{"formula": "ZrBrCl", "case": "neutral antisite Br on the Cl sublattice (Br_Cl) in a sheet, 36-atom cell", "xc": "PBEsol", "E_vac − E_CBM [eV]": 3.9}
{"formula": "AlZrTaO6", "sg": "P42nm", "case": "(100) surface, 4.7 Å film", "xc": "LDA", "E_vac − E_CBM [eV]": 4.2}
{"formula": "Po2Bi2S", "sg": "R-3m", "case": "2D sheet, 1 layer", "xc": "SG4", "E_vac − E_CBM [eV]": 4.2}
{"formula": "CaBi2O4", "sg": "Fdd2", "case": "(0 1 0) slab, 11.9 Å film", "xc": "LDA", "E_vac − E_CBM [eV]": 2.4}
{"formula": "potassium tetraiodoaurate", "sg": "P2_1/c", "case": "(0 0 1) slab, 20.3 Å film", "xc": "HISS", "E_vac − E_CBM [eV]": 4.9}
{"formula": "Cs2Rb2HgBi2", "sg": "R-3m", "case": "(11-20) surface, 9.5 Å film", "xc": "r2SCAN", "E_vac − E_CBM [eV]": 2.2}
{"formula": "SrGe2I6", "sg": "C2/m", "case": "2D sheet, 1 layer", "xc": "vdW-DF2", "E_vac − E_CBM [eV]": 4.0}
{"formula": "Sb2S2Te", "sg": "R3m", "case": "2D sheet, 1 layer", "xc": "rVV10", "remark": "doubtful", "E_vac − E_CBM [eV]": 4.3}
{"formula": "VSn3SSe7", "sg": "Pm", "case": "2D sheet, 2 layers", "xc": "HISS", "remark": "doubtful: this k-mesh is coarse for a metal", "E_vac − E_CBM [eV]": 6.1}
{"formula": "RbTiSe2", "case": "(001) film, about 8 Å thick (on the ordered crystal's own axes), with Te for the outermost Se", "xc": "HISS", "E_vac − E_CBM [eV]": 3.9}
{"formula": "Rb2CdF4", "sg": "I4/mmm", "case": "(0 0 1) slab, 20.7 Å film", "xc": "PBEsol+D3", "E_vac − E_CBM [eV]": 1.7}
{"formula": "Sn3S4Se2", "sg": "C2/m", "case": "2D sheet, 2 layers", "xc": "HSE06@PBE", "E_vac − E_CBM [eV]": 5.0}
{"formula": "YCuO3", "sg": "Pnma", "case": "(1 0 0) slab, 12.4 Å film", "xc": "HSE12", "E_vac − E_CBM [eV]": 4.9}
{"formula": "Li9BiSb2", "sg": "Immm", "case": "(0 0 1) slab, 13.9 Å film", "xc": "LDA", "E_vac − E_CBM [eV]": 3.1}
{"formula": "hafnium germanate", "sg": "P-42_1m", "case": "(1 0 0) slab, 6.9 Å film", "xc": "r2SCAN", "E_vac − E_CBM [eV]": 4.0}
{"formula": "Cd6S2Se3Te", "sg": "P31m", "case": "(10-10) slab, 19.3 Å film", "xc": "TM", "E_vac − E_CBM [eV]": 4.4}